Simulation summary

| compound | case | theory | remark | result |
|---|---|---|---|---|
| amorphous InGaZnO4 of low density (5.24 g/cm³) | O atom (bonded to 1 In and 2 Zn; 2.97 Å from the defect) at an O vacancy holding one H (charge -1; as H on metal; the missing O was bonded to 2 Ga and 1 Zn; nearest metals Ga at 1.8 Å, Zn at 2.0 Å, Ga at 2.8 Å, Zn at 3.1 Å and Zn at 3.6 Å) | HSE06 on r2SCAN geometries | such values missed their lab check; a learned potential made the glass; it may ionize in a larger cell; metals trap two of the electrons, and in HSE06 such forms are almost never as stable as charge +1 | C_Q(¹⁷O) 3.19 MHz |
| amorphous HfO2 film surface with an areal OH density of 6.7/nm² | reaction [C5H7O2]* + HfCl4 → Cl* + [C5H7O2]HfCl3* at a full inhibitor layer of acetylacetone (enol) (bound by Hacac + OH* → C5H7O2* + H2O; 3.3 per nm²), A = 1.19 nm², P = 10 Pa | transition-state theory on rev-vdW-DF2//r2SCAN+rVV10 | not checked against measurements; from a constrained structure, not a true saddle; in the adsorbed product the ligand only bridges to the surface; one patch of a glass that a learned potential made; the top may be a constrained point on the way into the layer; with estimated vibrations | log10 k_r (reverse reaction, k_r in s⁻¹) at 250 °C 0.6 |